DFT results

gaseous ScCl3(py)⁺, doublet, cation of: trichloro(pyridine)scandium
functional: ωB97X-D3(BJ)
shortest distance from the central scandium atom to a ligand chlorine atom: 2.234 Å
center-to-ligand d_max(Sc–Cl): 2.385 Å
scandium–nitrogen distance: 2.159 Å
smallest angle subtended at scandium by two bonded chlorine atoms: 67 °
largest chlorine–scandium–chlorine bond angle: 127 °
smallest angle subtended at scandium by its chlorine and nitrogen neighbours: 110 °